{"compound": "Zr2PdGe2", "space_group": "C2/m", "system": "neutral Ge vacancy (next to 1 Ge, 3 Pd and 5 Zr), 30-atom cell", "method": "HSE06", "density of states within about 0.4 eV of the Fermi energy [states/eV per atom]": 0.386}
{"compound": "Hf2Si (dihafnium silicide)", "space_group": "I4/mcm, No. 140", "system": "Lu_Hf, substituted fraction x = 1/16", "method": "PBEsol", "density of states within about 0.4 eV of the Fermi energy [states/eV per atom]": 0.545}
{"compound": "Fe3CoPt2Ni2", "space_group": "Pmmm, No. 47", "system": "Al_Fe (next to 4 Fe, 4 Ni and 4 Pt), substituted fraction x = 1/12", "method": "r2SCAN", "density of states within about 0.4 eV of the Fermi energy [states/eV per atom]": 0.536, "spin polarisation near the Fermi level [%]": -52.38, "total spin moment m_s of the cell [μ_B]": 49.6, "maximum spin magnetic moment on a single atom [μ_B]": 3.225}
{"compound": "NiPo", "space_group": "P63/mmc", "system": "Au substituting for Ni, 1 in 16", "method": "r2SCAN+rVV10", "density of states within about 0.4 eV of the Fermi energy [states/eV per atom]": 0.614}
{"compound": "ordered Sn0.5Ge0.25Si0.25", "space_group": "Ama2, No. 40", "method": "r2SCAN", "density of states within about 0.4 eV of the Fermi energy [states/eV per atom]": 0.099}
{"compound": "Co4NiAg3", "space_group": "Pmm2", "method": "r2SCAN", "density of states within about 0.4 eV of the Fermi energy [states/eV per atom]": 0.760, "spin polarisation near the Fermi level [%]": -63.69, "maximum spin magnetic moment on a single atom [μ_B]": 2.053}
{"compound": "Sc3Ir3Ge2Si", "space_group": "P31m", "system": "neutral Sc-on-Ir antisite, 27-atom cell", "method": "TPSS", "density of states within about 0.4 eV of the Fermi energy [states/eV per atom]": 0.324}
{"compound": "PtAgBi6", "space_group": "R-3, No. 148", "system": "Bi_Ag^{0}, 32 atoms/cell", "method": "r2SCAN", "density of states within about 0.4 eV of the Fermi energy [states/eV per atom]": 0.499}
{"compound": "W2CoPt", "space_group": "I4/mmm, No. 139", "method": "r2SCAN+rVV10", "density of states within about 0.4 eV of the Fermi energy [states/eV per atom]": 0.652}
{"compound": "IrNiSi", "space_group": "P4/nmm, No. 129", "method": "MS-B86bl", "density of states within about 0.4 eV of the Fermi energy [states/eV per atom]": 0.825}
{"compound": "A15 niobium stannide", "space_group": "Pm-3n, No. 223", "system": "Ge_Nb, substituted fraction x = 1/24", "method": "r2SCAN+rVV10", "density of states within about 0.4 eV of the Fermi energy [states/eV per atom]": 0.866}
{"compound": "VPd2Cu", "space_group": "Cmmm, No. 65", "method": "LDA", "density of states within about 0.4 eV of the Fermi energy [states/eV per atom]": 0.873}
{"compound": "CoNi2CuAl4", "space_group": "R-3m, No. 166", "system": "Fe_Ni, substituted fraction x = 1/8", "method": "r2SCAN", "density of states within about 0.4 eV of the Fermi energy [states/eV per atom]": 0.366}
{"compound": "CoCu7", "space_group": "P2_1/m, No. 11", "method": "HSE06", "density of states within about 0.4 eV of the Fermi energy [states/eV per atom]": 0.222, "spin polarisation near the Fermi level [%]": -6.02, "maximum spin magnetic moment on a single atom [μ_B]": 2.180}
{"compound": "Au3Cu8", "space_group": "C2/m, No. 12", "system": "v_Au^{0} (next to 12 Cu), 33 atoms/cell", "method": "PBEsol", "density of states within about 0.4 eV of the Fermi energy [states/eV per atom]": 0.308}
{"compound": "Ir3CuAl4", "space_group": "P4/mmm, No. 123", "system": "v_Ir^{0} (site 1 of 2), 32 atoms/cell", "method": "SOGGA", "density of states within about 0.4 eV of the Fermi energy [states/eV per atom]": 0.245}
{"compound": "NbS2 (niobium disulphide)", "system": "P_S in a sheet, substituted fraction x = 1/24", "method": "r2SCAN+SOC", "density of states within about 0.4 eV of the Fermi energy [states/eV per atom]": 0.344}
{"compound": "ordered PtSSe0.75Te0.25", "space_group": "Pm, No. 6", "method": "r2SCAN+D3(BJ)-ATM", "density of states within about 0.4 eV of the Fermi energy [states/eV per atom]": 0.166}
{"compound": "Ta3Nb4N7", "space_group": "Amm2", "system": "Hf substituting for Nb (site 4 of 4), 25% Hf", "method": "optB88-vdW", "density of states within about 0.4 eV of the Fermi energy [states/eV per atom]": 0.257}
{"compound": "Ti5NbAl2C4", "space_group": "P3m1, No. 156", "system": "Al_Ti^{0} (site 3 of 5), 48 atoms/cell", "method": "vdW-DF2", "density of states within about 0.4 eV of the Fermi energy [states/eV per atom]": 0.330}
{"compound": "Ag2Sn", "space_group": "P-62m, No. 189", "method": "HISS", "density of states within about 0.4 eV of the Fermi energy [states/eV per atom]": 0.254}
{"compound": "Pt2PdAu9", "space_group": "P4/mmm, No. 123", "system": "Au_Pt^{0}, 24 atoms/cell", "method": "PBEsol", "density of states within about 0.4 eV of the Fermi energy [states/eV per atom]": 0.368}
{"compound": "inverse Heusler Fe2CoSi", "space_group": "F-43m", "system": "neutral Co vacancy, 32-atom cell", "method": "r2SCAN+rVV10", "density of states within about 0.4 eV of the Fermi energy [states/eV per atom]": 0.577, "spin polarisation near the Fermi level [%]": -15.10, "total spin moment m_s of the cell [μ_B]": 40.69, "maximum spin magnetic moment on a single atom [μ_B]": 2.799}
{"compound": "Ca2PtAl3", "space_group": "R-3m, No. 166", "system": "C_i^{0}, 24 atoms/cell", "method": "sX-LDA", "density of states within about 0.4 eV of the Fermi energy [states/eV per atom]": 0.391}